Simulation summary

## CH3CH2I adsorbed on Ru(0001) precovered with 11.8 F per nm², 1.02 nm² cell
rev-vdW-DF2 results
sum of net atomic Bader charges over the adsorbate: 0.56 e
ΔΦ_ads: -1.30 eV
harmonic ν_max of the adsorbate: 3122 1/cm

## adsorbed CH₂CHCH(CH₂)O on Rh(100)
rev-vdW-DF2 results
sum of net atomic Bader charges over the adsorbate: -0.60 e
work function change upon adsorption at one adsorbate per 1.16 nm²: -0.56 eV
harmonic ν_max of the adsorbate: 3098 1/cm

## AlHI on aluminum-terminated D0₂₃-structured ZrAl₃(110)
rev-vdW-DF2 results
sum of net atomic Bader charges over the adsorbate: -0.70 e
work function change upon adsorption at one adsorbate per 1.47 nm²: 0.33 eV
harmonic ν_max of the adsorbate: 1234 1/cm

## SiH2CH3 adsorbed on Ru/Si-terminated CsCl-type RuSi(110) precovered with 13.4 O per nm², 0.97 nm² cell
rev-vdW-DF2 results
remark: the surface itself rearranges; the layer rearranges into a lower form than its reference; the layer has a lower arrangement that the search missed; may include a further rebuilding of the surface
sum of net atomic Bader charges over the adsorbate: 0.27 e
ΔΦ_ads: -0.08 eV
harmonic ν_max of the adsorbate: 3056 1/cm

## atomic N adsorbed on Mo(110) precovered with 10.7 CO per nm², 1.12 nm² cell
rev-vdW-DF2 results
sum of net atomic Bader charges over the adsorbate: -1.11 e
ΔΦ_ads: -0.04 eV
harmonic ν_max of the adsorbate: 569 1/cm

## SiCl4 adsorbed on Si-terminated C54-TiSi2(111) precovered with 3.3 (Cp) per nm², 1.82 nm² cell
rev-vdW-DF2 results
sum of net atomic Bader charges over the adsorbate: -0.01 e
ΔΦ_ads: -0.05 eV
harmonic ν_max of the adsorbate: 591 1/cm

## IrCp(CO)2 adsorbed on Ir(111) precovered with 7.4 O per nm², 1.61 nm² cell
rev-vdW-DF2 results
sum of net atomic Bader charges over the adsorbate: 0.24 e
ΔΦ_ads: -1.05 eV
harmonic ν_max of the adsorbate: 3164 1/cm

## SiBr₄/m-HfO₂(-111) (clean surface), coverage 0.76 per nm², intact
r²SCAN+rVV10 results
remark: at best metastable, as a reacted form is lower in r2SCAN+rVV10; a bond of the surface opens
adsorbate charge state from Bader charge analysis (net charge, electron gain negative): 0.15 e
adsorption-induced vacuum level shift: 0.56 eV